DFT results

| crystal | system | functional | remark | change in the barrier to electrons at the gate electrode (positive when the effective work function goes up) [eV] |
|---|---|---|---|---|
| TiN(001)/m-HfO<sub>2</sub>(010)/TiN(001) stack with 7.5 excess O nm⁻² and an interstitial O | in the terminating plane of the electrode at interface 2, density 9.4×10¹³ cm⁻² | HSE06 | one site in one model; the defect moves or rebonds away from this site; includes a wider rearrangement of the stack; only its sign was checked against measurements | -0.01 |